Computed values

According to r²SCAN+U, Mn2NbO6 (space group P42nm) has a crystal density of 5.24 g/cm3 and a signed distance to the hull of all other phases (positive above) of 29 meV atom⁻¹.
According to r2SCAN, ScAl2N3 (space group P63/mmc) has a magnetic moment of 0.00 μB/atom.
At the r2SCAN level, Cr5B (space group I4/mmm) shows a crystal density of 6.22 g/cm3, a signed distance to the hull of all other phases (positive above) of 284 meV atom⁻¹, a cohesive energy Ec of 3.80 eV/atom and a total DOS at the Fermi energy of 0.20 per eV per atom.
At the r²SCAN+rVV10 level, ScSb₃S₆ (space group Pmn2₁) shows a volume per atom of 23.3 Å³ per atom.